| Compound | System | Functional | Remark | Result |
|---|---|---|---|---|
| amorphous 2:3:1 indium-gallium-zinc oxide | O atom (bonded to 1 In, 2 Ga and 1 Zn at 1.88 to 2.22 Å), quenched, defect-free, sample ID 3 | DFT-r2SCAN | such values missed their lab check; a learned potential made the glass | ¹⁷O quadrupolar coupling constant C_Q -2.13 MHz; EFG asymmetry parameter η 0.61 |
| amorphous 10:1:1 indium-gallium-zinc oxide | O atom (bonded to 4 In; 3.59 Å from the defect) at interstitial H (charge +1; as a hydroxyl; nearest metals In at 2.5 Å, In at 2.6 Å, In at 2.6 Å, In at 2.7 Å and In at 3.2 Å) | LAK on r²SCAN geometries | such values missed their lab check; a learned potential made the glass | ¹⁷O quadrupolar coupling constant C_Q 1.78 MHz |
| amorphous 3:2:1 indium-gallium-zinc oxide | O atom (bonded to 2 In and 1 Ga; to 3 In and 1 Ga without the defect; 3.87 Å from the defect) at an O vacancy holding one H (charge -1; as H on metal; the missing O was bonded to 3 In; nearest metals In at 1.9 Å, In at 2.0 Å, In at 2.4 Å, In at 3.0 Å and Ga at 3.5 Å) | HSE06 on r²SCAN geometries | such values missed their lab check; a learned potential made the glass; metals trap two of the electrons, and in HSE06 such forms are almost never as stable as charge +1 | ¹⁷O quadrupolar coupling constant C_Q 6.17 MHz |
| In-Ga-O in the amorphous phase (In:Ga at. ratio 1:1) | O atom (bonded to 4 In; 3.12 Å from the defect) at an O vacancy with one H 3.2 Å away (charge -1; as H on metal; the missing O was bonded to 1 In and 2 Ga; the metals nearest to the vacant site are In at 1.7 Å, Ga at 1.7 Å, Ga at 2.2 Å, Ga at 2.6 Å and Ga at 3.5 Å) | DFT-r2SCAN | such values missed their lab check; a learned potential made the glass; metals trap two of the electrons, and in HSE06 such forms are almost never as stable as charge +1; includes a lasting rearrangement of the glass; the sign means little, as η is near 1 | ¹⁷O quadrupolar coupling constant C_Q 1.12 MHz; EFG asymmetry parameter η 0.97 |
| In-Zn-O in the amorphous phase (In:Zn at. ratio 5:1) | O atom (bonded to 3 In; 3.33 Å from the defect) at interstitial H (charge -1; as H on metal; nearest metals In at 1.9 Å, In at 2.0 Å, In at 2.8 Å, Zn at 3.0 Å and In at 3.2 Å) | HSE06 on r²SCAN geometries | such values missed their lab check; a learned potential made the glass; usually not the lowest form at this charge; includes a lasting rearrangement of the glass | ¹⁷O quadrupolar coupling constant C_Q 5.21 MHz |
| Ga-Zn-O in the amorphous phase (Ga:Zn at. ratio 1:2) | O atom (bonded to 1 Ga and 2 Zn at 1.83 to 1.94 Å), quenched, defect-free, sample ID 3 | HSE06 on r²SCAN geometries | such values missed their lab check; a learned potential made the glass | ¹⁷O quadrupolar coupling constant C_Q 4.42 MHz |
| In-Ga-O in the amorphous phase (In:Ga at. ratio 1:5) | O atom (bonded to 1 In and 2 Ga at 1.79 to 2.34 Å), quenched, defect-free, sample ID 8 | HSE06 on r²SCAN geometries | such values missed their lab check; a learned potential made the glass | ¹⁷O quadrupolar coupling constant C_Q 5.41 MHz |
| Ga-Zn-O in the amorphous phase (Ga:Zn at. ratio 2:1) | O atom (bonded to 3 Ga at 1.83 to 1.87 Å), quenched, defect-free, sample ID 5 | HSE06 on r²SCAN geometries | such values missed their lab check; a learned potential made the glass | ¹⁷O quadrupolar coupling constant C_Q 4.59 MHz |
| In-Zn-O in the amorphous phase (In:Zn at. ratio 2:1) | O atom (bonded to 4 In at 2.04 to 2.35 Å), quenched, defect-free, sample ID 8 | DFT-r2SCAN | such values missed their lab check; a learned potential made the glass | ¹⁷O quadrupolar coupling constant C_Q -1.87 MHz; EFG asymmetry parameter η 0.89 |
| Ga-Zn-O in the amorphous phase (Ga:Zn at. ratio 1:1) | O atom (bonded to 2 Ga and 1 Zn; 3.80 Å from the defect) at an O vacancy (charge 0; the missing O was bonded to 1 Ga and 2 Zn; nearest metals Ga at 1.4 Å, Zn at 1.5 Å, Zn at 1.8 Å, Ga at 3.3 Å and Ga at 3.4 Å) | DFT-r2SCAN | such values missed their lab check; a learned potential made the glass | ¹⁷O quadrupolar coupling constant C_Q 6.06 MHz; EFG asymmetry parameter η 0.56 |
| amorphous In-Ga oxide (In:Ga = 2:1) | O atom (bonded to 3 In and 1 Ga; 3.21 Å from the defect) at an O vacancy (charge 0; the missing O was bonded to 2 In and 1 Ga; nearest metals Ga at 1.5 Å, In at 1.9 Å, In at 2.4 Å, In at 3.2 Å and Ga at 3.3 Å) | DFT-r2SCAN | such values missed their lab check; a learned potential made the glass | ¹⁷O quadrupolar coupling constant C_Q -1.54 MHz; EFG asymmetry parameter η 0.77 |
| amorphous 2:1:3 indium-gallium-zinc oxide | O atom (bonded to 2 Ga and 1 Zn; 3.54 Å from the defect) at an O vacancy holding one H (charge +1; as H on metal; the missing O was bonded to 2 In and 2 Zn; nearest metals Zn at 2.0 Å, In at 2.1 Å, In at 2.4 Å, Zn at 2.5 Å and Zn at 3.5 Å) | DFT-r2SCAN | such values missed their lab check; a learned potential made the glass | ¹⁷O quadrupolar coupling constant C_Q -4.20 MHz; EFG asymmetry parameter η 0.54 |